DFT results

| formula | space group | system | theory | remark | ionization potential (IP) [eV] |
|---|---|---|---|---|---|
| LaPbO2Cl | No. 11 | (010)-oriented surface, film 8.2 angstroms in thickness | PBEsol+D3 | - | 4.77 |
| CdAlSbS | No. 160 | (11-20)-oriented surface, film 10.6 angstroms in thickness | GGA-PBEsol | - | 5.15 |
| MgCdZn2Te4 | No. 160 | (11-20)-oriented surface, film 11.0 angstroms in thickness | BEEF-vdW | - | 5.55 |
| NdTeCl | - | (001) surface slab, ca. 8 Å thick, outermost tellurium exchanged for sulfur | PBEsol+SOC | - | 5.52 |
| Cd2SnSiP4 | No. 82 | (100)-oriented surface, film 11.5 angstroms in thickness | LDA | - | 5.20 |
| CdZn4S3Te2 | Imm2 | (010) surface, 6.1 Å film | HISS+SOC | - | 5.45 |
| Ag3AsS4 | No. 121 | (100)-oriented surface, film 11.3 angstroms in thickness | HSE | - | 6.63 |
| CsSnF2Br | Cm | (010) surface, 7.1 Å film | HSE12s | - | 6.25 |
| LiCN4H2O | - | boron atom occupying a carbon lattice site (BC) in a sheet, 1 out of 4 | r²SCAN | - | 5.16 |
| Zn4SSe3 | No. 156 | (11-20)-oriented surface, film 7.9 angstroms in thickness | r²SCAN | - | 6.21 |
| Tl2MnSnCl6 | No. 148 | (10-10)-oriented surface, film 8.6 angstroms in thickness | GGA-PBEsol | not the ground state | 5.59 |
| SnPtO4 | - | isolated sheet | MS-B86bl | - | 7.19 |
| Mg2Zn3S4Te | R3m | (11-20) surface, 3.9 Å film | r²SCAN+rVV10 | - | 6.20 |
| GaO | No. 71 | (010)-oriented surface, film 7.9 angstroms in thickness | PBEsol+D3 | - | 5.38 |
| cotunnite PbCl2 | No. 62 | (100)-oriented surface, film 7.7 angstroms in thickness | GGA-PBEsol | - | 6.50 |
| CaMgSb2 | - | (100) film, about 9 Å thick ({100} on the underlying tetragonal axes) | optPBE-vdW | - | 3.89 |
| Sc3NO3 | P21/m | (010) surface, 7.8 Å film | GGA-PBEsol | - | 4.48 |
| LaCuS2 | No. 62 | (100)-oriented surface, film 21.5 angstroms in thickness | GGA-PBEsol | - | 4.98 |
| RbLi2F3 | No. 139 | (100)-oriented surface, film 5.8 angstroms in thickness | optPBE-vdW | - | 6.95 |
| CaMgF4 | No. 15 | (001)-oriented surface, film 7.8 angstroms in thickness | r²SCAN+D4 | - | 7.86 |
| CdSn2S3 | No. 44 | isolated sheet, 2 ML | rVV10 | - | 4.53 |
| SnNb2O6 | C2/c | (001) surface, 8.3 Å film | HSE | - | 7.40 |
| LiFeSi2O6 | No. 15 | (001)-oriented surface, film 9.9 angstroms in thickness | HSE | not the ground state | 7.24 |
| YSiTe3 | No. 162 | isolated sheet, 2 ML | HISS | - | 6.45 |